Calculated properties

Within r2SCAN+D3(BJ), ordered TiTaSe₀.₅S₀.₅ [Imma] is found to have a mean distance from S to its 5 nearest neighbours of 2.502 Å.
La₂Ba₂O₂S₃ [C2/m] was studied in r2SCAN, where its mean distance from S to its 5 nearest neighbours equals 3.131 Å.
Within r2SCAN+D3(BJ), ordered TiNbSe₀.₅S₀.₅ [Imma] is found to have a mean distance from S to its 5 nearest neighbours of 2.509 Å.